Computed values

crystal; system; theory; remark; ¹⁷O quadrupole coupling constant (C_Q) [MHz]
Ga-Zn-O in the amorphous phase (Ga:Zn at. ratio 1:1); "O atom (bonded to 3 Ga and 1 Zn; to 2 Ga and 1 Zn without the defect; 3.86 Å from the defect) at interstitial H (charge +1; as a hydroxyl; nearest metals Ga at 2.4 Å, Ga at 2.4 Å, Zn at 2.5 Å, Zn at 2.6 Å and Zn at 2.9 Å)"; LAK on r2SCAN geometries; "such values missed their lab check; a learned potential made the glass"; 3.10